Simulation summary

We ran DFT (PBEsol) on potassium thallium sulfide (KTlS) [No. 156] and found that its B0 is 18 GPa.

When Sn4PbGeSi2 [No. 8] (biaxially strained by +3% in the (001) plane) is calculated with rev-vdW-DF2, the density of electronic states g(E) within roughly 0.2 eV on either side of the Fermi level is 0.180 states/eV per atom, the energy relative to the unstrained structure is 11.61 meV/atom and the ⟨σ∥⟩ (tension positive) is 1.910 GPa.

We ran hybrid DFT (HSE06) on intermetallic W2Ta3 [No. 12] and found that its average volume per atom is 17.0 Å3/atom.

We ran HISS on intermetallic Zr2AgAuZn2 [No. 187] (at a pressure of 2.5 GPa) and found that its density of electronic states g(E) within roughly 0.2 eV on either side of the Fermi level is 0.512 states/eV per atom.

We ran DFT (r2SCAN) on intermetallic RhCo7 [No. 225] (cell parameters taken from RhCu7) and found that its computed E_gap is 0.00 eV.

When ZrZnGe2 [P4/nmm] is calculated with SevenNet-l3i5 (machine-learned potential) (remark: without LO-TO splitting), the ω_max(Γ) is 231 cm^-1.

When wurtzite MgTe [P63mc] (+4.5% shear strain between [11-20] and [1-100]) is calculated with DFT (r2SCAN), the computed E_gap is 3.05 eV. In experiments on unstrained MgTe (β, wurtzite, P63mc), the band gap is 3.49 eV (direct).

When LaAuOS [No. 67] is calculated with hybrid DFT (HSE06) (remark: doubtful), the effective mass of electrons is 0.34 m0.

When intermetallic TaNbW2Mo8 [No. 2] (biaxially strained by +2.4% in the (100) plane) is calculated with DFT (PBEsol), the density of electronic states g(E) within roughly 0.4 eV on either side of the Fermi level is 0.518 states/eV per atom and the ⟨σ∥⟩ (tension positive) is 9.750 GPa.

We ran DFT-LDA on manganese zinc telluride (MnZn3Te4) [No. 111] (biaxially strained by -0.8% in the (110) plane) and found that its largest single-site spin moment (m_max) is 4.645 μ_B.

We ran DFT (r2SCAN) on potassium calcium yttrium fluoride (KCaYF6) [No. 174] and found that its static εr is 8.9.

When Mg3Zn2STe4 [No. 8] is calculated with hybrid DFT (HSE06), the average volume per atom is 29.4 Å3/atom.